Simulation summary

## H-covered Si(111) with one adatom bound to each topmost Si, etch step (*Si)3Si• + HCl(g) → (*Si)3SiCl + H(g) (the dangling bond taking Cl from HCl), 1.15 nm² slab model
r²SCAN+rVV10 results
remark: its k-points omit Γ, so the gap may be too wide
vacuum-aligned lowest unoccupied level of the product slab, free of gaseous products: -3.83 eV

## H-terminated Ge(100)-(2×1) (one H per dimer atom), etch step (*Ge)2(*GeH)GeH + HF(g) → (*Ge)2(*GeH)GeF + H2(g) (HF replacing H), 1.28 nm² slab model
r²SCAN+rVV10 results
remark: its k-points omit Γ, so the gap may be too wide
vacuum-aligned lowest unoccupied level of the product slab, free of gaseous products: -3.83 eV

## α-quartz SiO2(0001) with 9.7 geminal silanols per nm², etch step (*O)SiCl3 + HF(g) → *OH + SiCl3F(g) (HF breaking the last Si-O back bond; once the site has reacted with 1 HCl), 1.44 nm² cell
HSE06-D3(BJ)//r²SCAN+rVV10 results
vacuum-aligned lowest unoccupied level of the product slab, free of gaseous products: -1.65 eV

## β-Si$_3$N$_4$(0001) at surface densities of 6.0 Cl nm⁻² and 6.0 NH nm⁻², etch step (*N)2(*NH)SiCl + H2O(g) → (*N)2(*NH)Si(OH) + HCl(g) (H2O replacing Cl), 1.50 nm² slab model
r²SCAN+rVV10 results
remark: one edge is a state of the slab's back
vacuum-aligned lowest unoccupied level of the product slab, free of gaseous products: -1.81 eV